Calculated properties

When zirconium cobalt carbide (ZrCoC) [#189] is calculated with SevenNet-0 (machine-learned potential), the formation energy is -0.30 eV/atom.
When a neutral S vacancy defect (VS) in Ba3OS2 [#164] (24-atom supercell, referenced to the pure elements) is calculated with r2SCAN, the formation energy is 5.06 eV.
We ran r2SCAN on the (100) surface of Ag2ZnSiO4 [I-4] (7.4 Å film) and found that its mean distance to the nearest neighbour is 1.825 Å, its distance between the film's outermost nuclei is 6.707 Å and its shortest distance between two atoms is 1.613 Å.
We ran TASK on intermetallic SrGa2Al [#62] and found that its density of states within about 0.4 eV of the Fermi level is 0.244 states/eV per atom.
We ran r2SCAN on a neutral Mo-on-Al antisite (next to 7 Mo and 5 Nb) in Nb5Mo7Pt2Al2 [Pm] (32-atom cell) and found that its mean outward shift of the defect site's first shell of neighbours is 0.012 Å and its largest shift of a host atom is 0.034 Å.
When a (10-10)-oriented surface of Na6OTe2 [#164] (film thickness 5.9 Å) is calculated with PBEsol, the ionization potential is 4.52 eV.
When NaZnCdInS4 [#8] is calculated with MS0, the formation energy is -0.80 eV/atom.
When a neutral O vacancy (site 3 of 4) in Mg3Zn4O7 [Imm2] (28-atom cell, from the pure elements) is calculated with MS1 (remark: doubtful: it includes the strain energy of another functional's geometry), the formation energy is 4.29 eV.
When a (001)-oriented surface of intermetallic YRu4Sn6 [#121] (film thickness 14.7 Å) is calculated with PBEsol, the calculated band gap is 0.00 eV.
We ran PBEsol on intermetallic W2Co2Cu3Ni [#69] and found that its formation energy is 0.31 eV/atom.
We ran HSE06 on Ti2ZrMoSe6S2 [C2] and found that its density of states within about 0.4 eV of the Fermi level is 0.186 states/eV per atom, its spin polarisation near the Fermi level is 72.00 % and its largest spin moment on one atom is 1.645 μB.
When a (110)-oriented surface of La2AsTe [#123] (film thickness 9.4 Å) is calculated with PBEsol (remark: doubtful), the density of states within about 0.2 eV of the Fermi level is 0.346 states/eV per atom.
When titanium platinum sulfide (TiPt4S10) [#164] is calculated with HSE06+D3(BJ), the calculated widest gap near the Fermi level is 0.585 eV and the calculated gap between filled and empty levels is 0.585 eV.
When a neutral H interstitial in Zn2CdTe3 [Cmc21] (36-atom cell, from the pure elements) is calculated with vdW-DF2 (remark: doubtful: it includes the strain energy of another functional's geometry), the formation energy is 2.26 eV.
When intermetallic RuNi8 [#139] is calculated with PBEsol+DMFT, the largest lasting moment of a d shell in the paramagnet is 0.476 μB, the largest instantaneous moment of a d shell is 1.593 μB and the mass enhancement of the quasiparticles is 1.893.
We ran r2SCAN on a neutral N interstitial in Ba3ScHf2O9 [P-3m1] (30-atom cell, from the pure elements) (remark: doubtful: a missing or small moment may come from starting with too little spin, or none) and found that its formation energy is 1.80 eV.